α-quartz silicon dioxide, F_i–F_O, charge -1, spin 1/2, about C1 symmetry, nucleus: F with 1 Si at 1.67 Å, part of the defect, 2.8 Å from the atom with the most spin / PBEsol on HSE06 geometries (remark: this charge is never the stable one; in a test radical the isotropic part was over 25% off the all-electron value) / isotropic ¹⁹F hyperfine coupling constant: 205 MHz / ¹⁹F dipolar hyperfine coupling T (A∥ = A_iso + 2T): 69.2 MHz
rs-Al0.75Sc0.25N doped with 6.25% O (anion-site basis) and containing 2.08% compensating cation vacancies (cation-site basis), zero pressure, one Al35Sc12N45O3 SQS / HSE06 on r²SCAN+rVV10 geometries (remark: not checked against measurements) / highest occupied level relative to that of the wurtzite phase, aligned at the anions: 0.73 eV / CBM relative to wurtzite CBM (aligned at the anions): -0.78 eV
LaPdP [P63/mmc], geometry optimized at the r²SCAN level / LAK + Boltzmann transport with a constant mean free path (remark: the same calculation in r2SCAN missed its lab check; the mean Hall coefficient's sign depends on the scattering that is assumed; so anisotropic that a polycrystal's value can lie far from the mean) / normal Hall coefficient at 295 K (low field along a, negative for n-type conduction): -17.2 ×10⁻¹⁰ m³/C / ordinary weak-field Hall coefficient at 295 K with the field along the c axis (negative for electron-like carriers): -3.13 ×10⁻¹⁰ m³/C / direction-averaged initial slope dρ_H/dB of the ordinary Hall resistivity at 295 K (negative if electron-like): -12.5 ×10⁻¹⁰ m³/C
fluorinated α-Al2O3(0001), with 15.3 F per nm², reaction Al* + 3 F* + pyridine(g) → Al vacancy + AlF3(py)(g) (py = pyridine) at a top Al atom (originally bonded to 3 O and 3 F), 1.37 nm² cell / HSE06-D3(BJ)//r²SCAN+rVV10 (remark: not checked against measurements) / overall energy of reaction per atom etched: 2.67 eV